Computed values

## Ca3Fe4Ge4 (space group I-43m)
r2SCAN meta-GGA results
shortest Fe–Ge bond length: 2.39 angstrom
shortest Ca–Ge bond length: 3.08 angstrom

## K3CuPd2F9 (space group C2/m)
r²SCAN+U results
shortest Cu–F bond length: 1.89 angstrom
shortest Pd–F bond length: 2.13 angstrom
shortest K–F bond length: 2.81 angstrom

## tantalum (Ta) (space group P-421m)
r2SCAN meta-GGA results
Ta–Ta nearest-neighbor distance: 2.64 angstrom

## Pd4GeAs (space group Pnma)
r2SCAN meta-GGA results
shortest Pd–As bond length: 2.43 angstrom
shortest Pd–Ge bond length: 2.52 angstrom

## Rb4KPu3O12 (space group I4/m)
r²SCAN+U results
shortest Pu–O bond length: 1.82 angstrom
shortest K–O bond length: 2.53 angstrom
shortest Rb–O bond length: 3.08 angstrom

## Sr6MgIn5 (space group Immm)
r2SCAN meta-GGA results
shortest Sr–In bond length: 3.47 angstrom
shortest Sr–Mg bond length: 3.56 angstrom

## Nb10Si6C (space group P-31m)
r2SCAN meta-GGA results
shortest Nb–C bond length: 2.23 angstrom
Nb–Nb nearest-neighbor distance: 2.62 angstrom
shortest Nb–Si bond length: 2.64 angstrom

## Y2PtSi (space group Amm2)
r2SCAN meta-GGA results
shortest Pt–Si bond length: 2.65 angstrom
shortest Y–Pt bond length: 2.96 angstrom
shortest Y–Si bond length: 2.97 angstrom